| crystal | case | functional | remark | log₁₀ of the uptake-rate ratio of TiSi2(001) to HfO2 at 250 °C |
|---|---|---|---|---|
| clean C54-TiSi2(001) relative to a-HfO2 with a surface coverage of 6.7 OH nm⁻² | initial uptake of MoO2Cl2 after the inhibitor acetylacetone (enol) (100 Pa; a layer with a one-molecule gap in each cell wherever it stays), precursor pressure at the surface 10 Pa | transition-state theory on rev-vdW-DF2//r2SCAN+rVV10 (no better than guessing on published processes) | this method missed its lab check on sticking probabilities; first steps on ideal surfaces, not a film's selectivity; one patch of a glass that a learned potential made; the slab has a lower form; this approach missed its lab check on selectivity; uptake on HfO2 is rough; uptake on TiSi2(001) may be too high | 0.9 |